When the elementary step cyclo[C(CH2CH2)CHCHCHCH]* → cyclo[C(CH2CH)CHCHCHCH]* + H* on the Ir(100) surface is calculated with rev-vdW-DF2, the dTS(C-H), breaking bond is 1.50 angstrom, the magnitude of the imaginary frequency at the transition state in the rigid-slab approximation is 698 cm^-1, the q_Bader(ads) at the TS is -0.29 e and the ZPE correction to Ea,fwd is -0.12 eV.
We ran rev-vdW-DF2 on the reaction Ni(Me-amd)2* → Ni(CH3NC(CH3)NCH2)(Me-amd)* + H* on Al/Ni-terminated NiAl(110) precovered with 1.8 CH3CH(CH2)CH3 per nm² (1.64 nm² cell, Me-amd: N,N'-dimethylacetamidinate) and found that its dTS(C-H), breaking bond is 1.70 angstrom, its magnitude of the imaginary frequency at the transition state in the rigid-slab approximation is 594 cm^-1, its q_Bader(ads) at the TS is -2.17 e and its ZPE correction to Ea,fwd is -0.21 eV.
When the reaction Rh(acac)(cod)* → Rh(CH3C(O)CHC(CH2)O)(cod)* + H* on Rh(211) precovered with 7.9 NH per nm² (1.78 nm² cell, acac: acetylacetonate, cod: 1,5-cyclooctadiene) is calculated with rev-vdW-DF2, the dTS(C-H), breaking bond is 1.52 angstrom, the magnitude of the imaginary frequency at the transition state in the rigid-slab approximation is 871 cm^-1, the q_Bader(ads) at the TS is -0.18 e and the ZPE correction to Ea,fwd is -0.12 eV.
When the reaction Cu(hfac)2* → Cu(CF3C(O)CC(CF3)O)(hfac)* + H* on Al-terminated θ-CuAl2(001) precovered with 10.9 H per nm² (1.83 nm² cell, hfac: hexafluoroacetylacetonate) is calculated with rev-vdW-DF2 (remark: the barrier may be too high, as the path starts above the reactants' lowest state; the surface itself rearranges; the layer rearranges into a higher form than its reference, and a lower one may exist; a lower path, on which other bonds change too, may exist; further bonds break past the saddle), the dTS(C-H), breaking bond is 1.78 angstrom, the magnitude of the imaginary frequency at the transition state in the rigid-slab approximation is 920 cm^-1, the q_Bader(ads) at the TS is -5.05 e and the ZPE correction to Ea,fwd is -0.26 eV.
We ran rev-vdW-DF2 on the dissociation of adsorbed CH3CH(CH3)OH into adsorbed CH3CH(CH2)OH and H on F-precovered Mo(110) (10.7 F atoms per nm²) (slab area 1.12 × 10⁻¹⁴ cm² per cell) (remark: the layer has a lower arrangement that the search missed; the layer rearranges into a higher form than its reference, and a lower one may exist) and found that its dTS(C-H), breaking bond is 1.60 angstrom, its magnitude of the imaginary frequency at the transition state in the rigid-slab approximation is 953 cm^-1, its q_Bader(ads) at the TS is -0.22 e and its ZPE correction to Ea,fwd is -0.17 eV.
When the reaction iPr-amd* → CH3CH(CH3)NC(CH2)NCH(CH3)CH3* + H* on Al/Cu-terminated η2-CuAl(001) (axes b < c < a) (iPr-amd: N,N'-diisopropylacetamidinate) is calculated with rev-vdW-DF2, the dTS(C-H), breaking bond is 1.87 angstrom, the magnitude of the imaginary frequency at the transition state in the rigid-slab approximation is 407 cm^-1, the q_Bader(ads) at the TS is -1.54 e and the ZPE correction to Ea,fwd is -0.26 eV.
When the reaction Co(EtCp)2* → Co(cyclo[C(CHCH3)CHCHCHCH])(EtCp)* + H* on Si-terminated CoSi2(111) precovered with 6.1 Co per nm² (slab area 1.49 × 10⁻¹⁴ cm² per cell) is calculated with rev-vdW-DF2, the dTS(C-H), breaking bond is 1.57 angstrom, the magnitude of the imaginary frequency at the transition state in the rigid-slab approximation is 641 cm^-1, the q_Bader(ads) at the TS is -0.13 e and the ZPE correction to Ea,fwd is -0.12 eV.
We ran rev-vdW-DF2 on N(CH3)2* dissociation to CH3NCH2* + H* on the Ti5Si3(0001) surface exposing both Si and Ti (remark: the saddle has no imaginary mode on a rigid slab; the program warned about an electronic state; the saddle is mainly another motion than the bond's breaking) and found that its dTS(C-H), breaking bond is 1.84 angstrom, its q_Bader(ads) at the TS is -1.48 e and its ZPE correction to Ea,fwd is -0.15 eV.
When the reaction CoCp2* → Co(cyclo[CCHCHCHCH])(Cp)* + H* on Co/Si-terminated CoSi(100) precovered with 5.1 CH3 per nm² (slab area 1.56 × 10⁻¹⁴ cm² per cell) is calculated with rev-vdW-DF2, the dTS(C-H), breaking bond is 1.51 angstrom, the magnitude of the imaginary frequency at the transition state in the rigid-slab approximation is 692 cm^-1, the q_Bader(ads) at the TS is 0.15 e and the ZPE correction to Ea,fwd is -0.11 eV.
When CH2C(C)CH2* dissociation to CH2C(C)CH* + H* on the RuAl(110) surface exposing both Al and Ru is calculated with rev-vdW-DF2, the dTS(C-H), breaking bond is 1.60 angstrom, the magnitude of the imaginary frequency at the transition state in the rigid-slab approximation is 858 cm^-1, the q_Bader(ads) at the TS is -1.41 e and the ZPE correction to Ea,fwd is -0.16 eV.
When the reaction Ru(EtCp)(dmpd)* → Ru(CH3C(CH)CHC(CH2)CH3)(EtCp)* + H* on Ru(10-15) precovered with 11.8 H per nm² (1.69 nm² cell, dmpd: 2,4-dimethylpentadienyl) is calculated with rev-vdW-DF2, the dTS(C-H), breaking bond is 1.56 angstrom, the magnitude of the imaginary frequency at the transition state in the rigid-slab approximation is 841 cm^-1, the q_Bader(ads) at the TS is -0.11 e and the ZPE correction to Ea,fwd is -0.16 eV.
When the reaction dmap* → CH3N(CH3)CH2C(CH3)O* + H* on Al-terminated Ni2Al3(10-11) (dmap: 1-dimethylamino-2-propoxide) is calculated with rev-vdW-DF2 (remark: the barrier may be too low, as DFT didn't follow the whole path), the dTS(C-H), breaking bond is 1.99 angstrom, the magnitude of the imaginary frequency at the transition state in the rigid-slab approximation is 316 cm^-1, the q_Bader(ads) at the TS is -1.28 e and the ZPE correction to Ea,fwd is -0.22 eV.